Calculated properties

aqueous half-reaction [WO2Cl2(OH)2]²⁻ + e⁻ ⇌ [WO3Cl2]³⁻ + H2O; ωB97M-V/C-PCM//B3LYP-D4 with no outer waters and a literature proton hydration energy (remark: the same calculation in ωB97M-V/SMD missed its lab check); standard reduction potential on the SHE scale: -2.76 V
tetragonal (P42/nmc) Hf0.5Zr0.5O2 with Tm on 6.25% of the cation sites and compensating vacancies on 1.56% of the O sites, stress-free, one quasi-random Hf15Zr15Tm2O63 cell; r2SCAN+rVV10; V per cation: 33.33 Å³
the reaction dmap* + HCOOH* → Hdmap* + HCOO* on Ni(111), Hdmap: 1-dimethylamino-2-propanol, dmap: 1-dimethylamino-2-propoxide; RPBE//rev-vdW-DF2 (remark: no saddle was found on the path); ΔE$_{max}$ of the proposed path vs. separately adsorbed reactants: 0.67 eV
bond scission in NbI$_5$* yielding NbI$_4$* + I* on Si-terminated NbSi$_2$(10$\bar{1}$2) after adsorption of an additional 13.7 Si atoms nm⁻², surface cell area 1.53 nm²; optB88-vdW//rev-vdW-DF2 (remark: the same calculation in rev-vdW-DF2 missed its lab check on clean surfaces' barriers; the surface itself rearranges; the layer has a lower arrangement that the search missed; the barrier may be too high, as the path starts above the reactants' lowest state; no saddle was found on the path); E$_a$ along the proposed path (from the adsorbed reactant): 0.29 eV
IrSi (Pnma), Au on Si's site; RPBE on r2SCAN geometries (remark: not checked against measurements); solution energy of Au relative to bulk Au and bulk Si: 3.22 eV
ZrSiO4 (I41/amd), La on Zr's site next to Y on Zr's site, in its lowest form at each charge; HSEsol (remark: the supercell may bias an open shell's anisotropy; not checked against measurements); lowest principal value of the defect elastic dipole, q = +1, Fermi energy at the valence-band maximum (expansion positive): 32.7 eV; intermediate principal double-force moment of the defect (elastic dipole, positive = expansive), charge +1, Fermi level at the top of the valence band: 38.4 eV; largest elastic dipole eigenvalue at charge +1, Fermi energy at the valence-band maximum (positive if the lattice expands): 45.1 eV
pristine Si$_{0.5}$Ge$_{0.5}$(100) with buckled dimers in a p(2×2) arrangement, O atom (bonded to O, and to Si of the surface) of intact adsorbed O2, adsorbate coverage of 0.82 per nm²; HSE06 ΔSCF on r2SCAN+rVV10 geometries (remark: one random arrangement of the alloy; at best metastable, as a reacted form is lower; less sure, as electrons probably drifted into a level that the hole pulls down); E$_B$(O 1s) (adsorbate-free surface E$_{vac}$ = 0, calibrated to one experimental line): 536.37 eV
reaction COOH* → CO* + OH* on Si/Ti-terminated C54-TiSi$_2$(131) (axes a < b < c); rev-vdW-DF2; d$_{TS}$(C-O), breaking bond: 1.90 Å; ν‡ (magnitude of the imaginary frequency, fixed slab): 264 1/cm; net Bader charge of the adsorbate at the transition state: -1.44 e; ZPVE correction to the forward barrier height: -0.08 eV
low-density amorphous structure of InGaZnO$_4$ at 5.24 grams per cubic centimetre, O atom (bonded to 2 In, 1 Ga and 1 Zn; 3.84 Å from the defect) at an O vacancy (charge +2; the missing O was bonded to 1 In, 1 Ga and 1 Zn; nearest metals Ga at 2.4 Å, In at 2.5 Å, Zn at 2.6 Å, Ga at 2.8 Å and Zn at 3.3 Å); DFT-r2SCAN (remark: such values missed their lab check; a learned potential made the glass); ¹⁷O NMR quadrupolar coupling parameter C_Q: 3.16 MHz; EFG asymmetry parameter η: 0.16
Al$_7$BN$_8$ (#8), Si$_{N}$, ordered alloy, Wyckoff position 2a, neighbors: 1 B + 3 Al, mean distance 1.83 Å, optimal growth conditions for incorporation on this site, element-referenced chemical potentials Si: 0 eV, N: -2.69 eV; r2SCAN with HSE06 band edges (remark: the host itself is unstable; the chemical potentials are unsure; not checked against measurements); ΔE$_f$(q = +2) with the Fermi energy at the VBM: 0.82 eV; ΔE$_f$(q = +1) with the Fermi energy at the VBM: 3.16 eV; ΔE$_f$(q = 0) with the Fermi energy at the VBM: 5.61 eV; ΔE$_f$(q = -1) with the Fermi energy at the VBM: 8.86 eV
beta-gallium oxide, (S$_{O}$–Li$_{Ga}$) defect complex, energetically preferred configuration in each charge state; DFT-HSE06 (remark: not checked against measurements); minimum principal component of the elastic dipole tensor for q = 0 (positive = expansive): 1.1 eV; middle principal value of the elastic dipole tensor P$_{ij}$ at q = 0 (positive = expands the crystal): 11.7 eV; largest principal value of the elastic dipole tensor in charge state 0 (positive for lattice expansion): 13.8 eV
aqueous cleavage of the Si-C bond of Si(OH)2-CH2 in the ring Si(OH)2CH2(SiH2CH2) (a cluster model of SiC or SiCO) by F⁻, 3 additional explicit water molecules, 1 M etchant, associative mechanism; B3LYP-D4/C-PCM (remark: this method missed its lab check); free energy rise between the two structures that determine the ωB97M-V barrier (25 °C): 93.9 kJ/mol